When AuSeTl in #63 (in the KAuSe lattice) is calculated with HSE06, the calculated smallest direct gap is 0.906 eV.
We ran LDA on ordered Hf0.5Ti0.5O2 in #6 (in the HfZrO4 lattice) and found that its calculated smallest direct gap is 2.396 eV.